Within rev-vdW-DF2 on r2SCAN+rVV10 geometries, one Li atom on free-standing pristine monolayer 1T-PtSe2 (remark: not checked against measurements) is found to have a through-sheet diffusion barrier from where the atom lands of 1.72 eV.
cyclo[C(CCH)CHCH(O)CHCH] adsorbed on Ru(10-11) was studied in rev-vdW-DF2, where its q_ads (Bader) equals -1.38 e, its ΔWF on adsorption, 0.93 nm² per adsorbate equals -0.86 eV and its highest adsorbate normal-mode frequency (harmonic approximation) equals 3051 cm-1.
An O atom (bonded to 1 In and 2 Ga; 3.66 Å from the defect) at interstitial H (charge -1; as H on metal; nearest metals In at 1.8 Å, Ga at 2.3 Å, Ga at 2.9 Å, In at 3.0 Å and Ga at 3.2 Å) in amorphous In-Ga oxide (In:Ga = 1:1) was studied in r²SCAN (remark: such values missed their lab check; a learned potential made the glass; usually not the lowest form at this charge), where its ¹⁷O C_Q equals 5.25 MHz and its quadrupole asymmetry parameter η equals 0.33.
Within transition-state theory on HSE06-D3(BJ)//r2SCAN+rVV10, the reaction O-H* + MoO2Cl2 → O-MoO2Cl* + HCl at a full inhibitor layer of (dimethylamino)trimethylsilane (bound by SiMe3(NMe2) + H* → SiC3H9* + C2H7N; 2.0 per nm²) on β-Si3N4(0001) slab carrying 6.0 OH and 6.0 NH surface groups per nm² (in-plane cell area 1.50 nm², pressure of the gas 10 Pa) (remark: not checked against measurements; from a constrained structure, not a true saddle; the slab has a lower form; with estimated vibrations) is found to have an activation energy of the reaction from the adsorbed state, from the local Arrhenius slope at 400 °C of 1.13 eV, a log10 of the rate constant from the adsorbed state in s⁻¹ at 400 °C of 3.9 and a log10 of the reaction probability per surface collision at 400 °C of -9.9.
The reaction O-H* + Hf(MeCp)2Me2 → O-Hf(MeCp)2Me* + CH4 (Hf(MeCp)2Me2 = dimethylbis(methylcyclopentadienyl)hafnium) at a full inhibitor layer of bis(dimethylamino)dimethylsilane (bound by SiMe2(NMe2)2 + H* → SiC4H12N* + C2H7N; 1.7 per nm²), less one molecule per cell, on non-crystalline HfO2 with 6.7 surface OH groups per square nanometer (in-plane cell area 1.19 nm², pressure of the gas 10 Pa) was studied in transition-state theory on HSE06-D3(BJ)//r2SCAN+rVV10 (remark: not checked against measurements; one patch of a glass that a learned potential made; with estimated vibrations), where its activation energy of the reaction from the adsorbed state, from the local Arrhenius slope at 250 °C equals 1.09 eV, its log10 of the rate constant from the adsorbed state in s⁻¹ at 250 °C equals 1.0, its log10(k_rev/s⁻¹) at 250 °C equals -9.1, its −kB d ln k_des/d(1/T) of the gaseous product at 250 °C equals 0.19 eV, its 250 °C desorption rate constant of the gaseous product, as log10(k/s⁻¹) equals 11.1 and its log10 of the reaction probability per surface collision at 250 °C equals -2.9.
The point defect S_{O} in c-In2O3 (charge +1, spin 1/2, about C1 symmetry, nucleus: In with 5 O at 2.09 to 2.22 Å and 1 S at 2.81 Å, 2.81 Å from the atom with the most spin) was studied in DD-PBE0 on HSE06 geometries (remark: this charge is never the stable one), where its indium-115 quadrupole coupling constant eQV_zz/h equals -129 MHz and its Voronoi atomic spin population ρ equals 0.018 electrons.
Si-Si bond breaking by a pair of HF molecules in water for silicon modeled as a Si(OH)3-SiH3 cluster (with 3 extra water molecules treated explicitly, 1 mol L⁻¹ preassembled etchant, via an associative pathway) was studied in r2SCAN-D4/SMD//B3LYP-D4 (remark: this method missed its lab check), where its relative Gibbs energy of the pre-reactive complex (25 °C, separated reactants as zero) equals 13.5 kJ/mol, its Gibbs energy of activation Δ‡G for TS1 measured from the isolated reactants (formation of the Si-F bond, 25 °C) equals 53.4 kJ/mol, its ΔG of the adduct intermediate with respect to the separate reactants at 25 °C equals 24.9 kJ/mol, its free energy of the second transition state (Si–Si bond breaking with hydrogen transfer) with respect to the isolated reactants at 25 °C equals 75.3 kJ/mol and its ΔG of the product complex vs. separated reactants (25 °C) equals -107.4 kJ/mol.
Within HSE06, a vacant O site with nitrogen introduced, located close to where amorphous Al2O3 meets the (001) face of bixbyite In2O3 (5.2 Å deep in a-Al2O3, measured from interface 1) (remark: one site in one model) is found to have a net magnetic moment (spin only) in charge state -1 of 0.00 Bohr magnetons, a d_min of the N atom (bond to Al, q = -1) of 1.781 Å and an IAO charge of the N atom, charge state -1 of -1.17 e.
Within HSE06 on r2SCAN geometries, an O atom (bonded to 3 In and 1 Zn; 2.87 Å from the defect) at an O vacancy holding one H (charge -1; as H on metal; the missing O was bonded to 3 In and 1 Zn; nearest metals Zn at 1.9 Å, In at 2.2 Å, In at 2.6 Å, In at 3.1 Å and Zn at 3.7 Å) in amorphous indium gallium zinc oxide with an atomic ratio of In:Ga:Zn = 1:1:2 (remark: such values missed their lab check; a learned potential made the glass; metals trap two of the electrons, and in HSE06 such forms are almost never as stable as charge +1; includes a lasting rearrangement of the glass) is found to have a ¹⁷O C_Q of 1.22 MHz.
An O atom (bonded to 2 In and 1 Zn; 3.65 Å from the defect) at an O vacancy holding two H (charge 0; as two H on metals; the missing O was bonded to 1 In, 1 Ga and 1 Zn; nearest metals Zn at 2.6 Å, In at 2.6 Å, Ga at 2.7 Å, Zn at 2.9 Å and Zn at 3.2 Å) in underdense amorphous InGaZnO4 of density 5.53 g/cm³ was studied in HSE06 on r2SCAN geometries (remark: such values missed their lab check; a learned potential made the glass), where its ¹⁷O C_Q equals 1.53 MHz.
An O atom (bonded to 2 In and 2 Zn; to 3 In and 2 Zn without the defect; 3.66 Å from the defect) at interstitial H (charge -1; as a hydroxyl; nearest metals Ga at 2.4 Å, Ga at 2.6 Å, Zn at 2.6 Å, In at 2.7 Å and In at 2.8 Å) in amorphous indium gallium zinc oxide with an atomic ratio of In:Ga:Zn = 5:1:3 was studied in HSE06 on r2SCAN geometries (remark: such values missed their lab check; a learned potential made the glass; it may ionize in a larger cell; metals trap two of the electrons, and in HSE06 such forms are almost never as stable as charge +1; includes a lasting rearrangement of the glass; the sign means little, as η is near 1), where its ¹⁷O C_Q equals 1.99 MHz.
the gas-phase reaction Ti(MeCp)H3 → Ti(MeCp)H2 + H was studied in r2SCAN-D4//PBE0-D3(BJ) (remark: not checked against measurements), where its reaction enthalpy for bond cleavage at 298 K equals 249.7 kJ/mol.
Within ωB97M-V//ωB97X-D3(BJ), the gas-phase dissociation Rh(C5Me5)⁻ → Rh + C5Me5⁻ (remark: not checked against measurements; a ground state's spin is unsure; an atom's spin-orbit lowering may be too small) is found to have a dissociation energy D_0 of 2.28 eV.
Ga_{Si}-B_{Si} in alpha-quartz SiO2 (charge -1, spin 1/2, about C1 symmetry, nucleus: B with 4 O at 1.43 to 1.53 Å, part of the defect, 1.53 Å from the atom with the most spin) was studied in PBEsol on HSE06 geometries, where its isotropic ¹¹B hyperfine coupling constant equals -15.2 MHz, its A_dip(¹¹B) (A∥ = A_iso + 2A_dip) equals 2.29 MHz, its nuclear quadrupole coupling constant of ¹¹B equals 0.65 MHz and its Voronoi atomic spin population ρ equals -0.012 electrons.
Within optB88-vdW//rev-vdW-DF2, the reaction Ru(Me-amd)2* → Ru(CH3NC(CH3)NCH2)(Me-amd)* + H* on Ru/Si-terminated CsCl-type RuSi(110) (Me-amd: N,N'-dimethylacetamidinate) (remark: this method puts whole depositions too far uphill) is found to have a reaction energy E_rxn, non-interacting separate adsorbates of 0.74 eV.
Within CCSD(T)//ωB97X-D3(BJ), the gas-phase dissociation SeMe(CF3) → Se(CF3) + CH3 (remark: not checked against measurements) is found to have a bond dissociation energy at 0 K of 2.81 eV.
An O atom (bonded to 4 Zn; 3.25 Å from the defect) at interstitial H (charge +1; as a hydroxyl; nearest metals Zn at 2.3 Å, Zn at 2.4 Å, Zn at 2.5 Å, Zn at 2.7 Å and Zn at 3.0 Å) in Ga-Zn-O in the amorphous phase (Ga:Zn at. ratio 1:5) was studied in LAK on r2SCAN geometries (remark: such values missed their lab check; a learned potential made the glass; the sign means little, as η is near 1), where its ¹⁷O C_Q equals 1.53 MHz.
SiH2CH3 adsorbed on Si-terminated C54-TiSi2(111) was studied in optB88-vdW//rev-vdW-DF2 (remark: the same calculation in rev-vdW-DF2 missed its lab check), where its formation energy relative to CH4(g), SiH4(g) and H2(g) equals -0.25 eV.
Within PBEsol on HSE06 geometries, the point defect Sb_{Ga} in hexagonal GaN (charge +1, spin 1/2, about C3v symmetry, nucleus: Ga with 4 N at 1.93 to 1.96 Å, 1.96 Å from the atom with the most spin, mean of 3 alike) (remark: the isotropic part lacks core polarization) is found to have a Fermi contact term for ⁶⁹Ga of -5.41 MHz and a ⁶⁹Ga anisotropic hyperfine parameter b (A∥ = a + 2b) of 1.24 MHz.
charge-compensated Y/Sc co-doped polar orthorhombic ZrO2 (Pca2_1) with Y on 6.25% and Sc on 6.25% of cation sites and vacancies on 3.12% of O sites (at zero stress, single quasirandom Zr28Y2Sc2O62 supercell without domain walls, tensor axes: 1 long axis, 3 along P (P = 0 in fluorite)) was studied in r²SCAN (remark: not checked against measurements; a more distorted form of the stress-free polar phase is lower), where its stiffness tensor element c11 equals 327 GPa, its stiffness tensor element c22 equals 368 GPa, its stiffness tensor element c33 equals 378 GPa, its stiffness tensor element c23 equals 127 GPa, its stiffness tensor element c13 equals 106 GPa and its stiffness tensor element c12 equals 133 GPa.
Within HSE06, the point defect Ag_{Si} in 4H-SiC (Wyckoff 2b site, 4-fold coordinated by C, mean neighbour distance 1.89 Å) (remark: less sure for a partly filled d or f shell; the host's gap may be too narrow) is found to have a (-2/-3) CTL above the VBM of 2.48 eV and a (-2/-3) CTL below the CBM of 0.66 eV.
Within scalar-relativistic Hartree-Fock, a free pair of neutral manganese and thallium atoms (state: lowest found, energy reference: free atoms) (remark: not checked against measurements; lacks spin-orbit coupling, which matters here) is found to have an interatomic potential energy U(r) at r = 1 Å of 189.6 eV, an interatomic potential energy U(r) at r = 1.1 Å of 127.4 eV, an interatomic potential energy U(r) at r = 1.2 Å of 86.68 eV, an interatomic potential energy U(r) at r = 1.3 Å of 59.75 eV, an interatomic potential energy U(r) at r = 1.4 Å of 40.44 eV and an interatomic potential energy U(r) at r = 1.5 Å of 27.61 eV.
Within r2SCAN+rVV10, the reaction O-[C6H15Si]* + MoO2Cl2 → O-MoOCl2(O[C6H15Si])* at a full inhibitor layer of butyl(dimethylamino)dimethylsilane (bound by SiMe2(nBu)(NMe2) + H* → SiC6H15* + C2H7N; 2.7 per nm²), less one molecule per cell, on non-crystalline Al2O3 with 7.2 surface OH groups per square nanometer (surface cell area 1.11 nm²) (remark: an unconfirmed saddle; one patch of a glass that a learned potential made; the reference layer relaxed to a lower form; the slab has a lower form) is found to have a net Bader charge of the reacting Si atom at the TS of 2.97 e and a net Bader charge of the reacting Mo atom at the TS of 2.56 e.
S substituting for Co at the coincidence interface of Si-terminated CoSi2(111) with Ta-terminated WC-type TaN(0001) (1 solute per 0.86 nm², 7:12 surface unit cell match, twist angle 10.9°, TaN strain -2.2% and -2.2%) was studied in RPBE (remark: the same calculation in r2SCAN missed its lab check; an idealized interface, with no sites tried inside the TaN; the conductor would break within itself first), where its Rice-Wang change in cleavage work per impurity atom (negative when embrittling), impurity left on the TaN side of the cleaved interface equals -3.84 eV.
The reaction Pd* + TMEDA(g) → Pd(TMEDA)* (TMEDA = tetramethylethylenediamine) at a top Pd atom (originally bonded to 4 Cl) on α-PdCl2 (110) surface (1.55 nm² supercell) was studied in HSE06-D3(BJ)//r2SCAN+rVV10 (remark: not checked against measurements), where its reaction energy of the ligand uptake step equals -1.29 eV.
Within PBEsol, the Sn atom at the Cu/Ta2N coincidence interface with Cu(111) parallel to Ta-terminated trigonal Ta2N(0001) (1 solute per 0.72 nm², 13:9 surface unit cell match, twist angle 13.9°, Ta2N strain -1.2% and -1.2%) (remark: not checked against measurements; an idealized interface, with no sites tried inside the Ta2N) is found to have an E_seg at the most favorable segregation site, relative to a substitutional site in bulk Cu (negative if bound) of -0.27 eV.
Within r²SCAN, the point defect H_{i} in Pd in Fm-3m (a further low-energy defect structure, 6 Pd adjacent to the H atom, which lies 1.96 Å from the closest ideal Pd site) (remark: run without spin, though r2SCAN would give the crystal moments) is found to have a minimum H-Pd distance of 1.98 Å.
a free-standing Hf0.5Zr0.5O2 slab (parent phase: monoclinic P21/c, orientation: (011), cation layers: 16) (alternating Hf/Zr atomic layers, clean surfaces) was studied in r2SCAN+rVV10 (remark: the same calculation in HSE06 missed its lab check; the k-mesh can miss a band edge), where its bulk-referenced IP of the surface with the higher vacuum energy equals 6.33 eV and its IP (bulk VBM, lower-vacuum-level side) equals 6.29 eV.
The reaction Si-N + H2O → Si-OH + H-N of one molecule with one Si-N bond in Hf2Si2O5N2 (amorphous) (at one 1.78 Å bond picked for a low transition state and for a low product, with the attacked Si bonded to 3 O and 1 N, and the leaving N to 3 Si at angles of 116° and 120° to the bond, with the molecule beside it, before it reacts) was studied in r2SCAN+rVV10 (remark: a learned potential made the glass), where its QTAIM charge of the attacked Si center equals 3.23 e, its QTAIM charge of the leaving N atom equals -2.28 e, its net Bader charge on the reacting molecule's O equals -1.41 e and its q_Bader(transferred H) equals 0.66 e.
Interstitial Mo in diamond cubic Si in Fd-3m (neutral) was studied in r2SCAN + T-matrix and Boltzmann transport (remark: this method missed its lab check), where its critical defect density nc for a 10% loss of lattice thermal conductivity (LTC) at 300 K equals 4.5e+18 cm⁻³ and its critical defect density nc for a 50% loss of lattice thermal conductivity (LTC) at 300 K equals 6.3e+19 cm⁻³.
An O atom (neighbours Zn at 1.86 Å (which has 4 O), Zn at 1.90 Å (4 O), In at 2.07 Å (5 O); 3.94 Å from the defect) at an O vacancy holding two H (charge 0; as two H on metals; the missing O was bonded to 1 In, 1 Ga and 2 Zn; nearest metals Zn at 1.9 Å, Ga at 1.9 Å, Zn at 2.2 Å, In at 2.8 Å and Ga at 3.4 Å) in amorphous indium gallium zinc oxide with an atomic ratio of In:Ga:Zn = 3:1:2 was studied in HSE06 on r2SCAN geometries (remark: such values missed their lab check; a learned potential made the glass), where its ¹⁷O C_Q equals 6.22 MHz and its quadrupole asymmetry parameter η equals 0.14.
Within PBEsol on r2SCAN+rVV10 geometries, perovskite SrTiO3 with 1 Y for Ti and 1 F for O in 4 formula units (lowest arrangement found, stress-free, space group P1, pseudocubic axes a ≤ b ≤ c) (remark: not checked against measurements) is found to have a mean Born effective charge Z*aa of Y of 4.75 e, an average Y Born charge Z* parallel to b of 3.86 e, an average c-axis Born charge of yttrium of 5.02 e, a mean Born effective charge Z*aa of O of -2.96 e, an average O Born charge Z* parallel to b of -2.55 e and an average c-axis Born charge of oxygen of -2.76 e.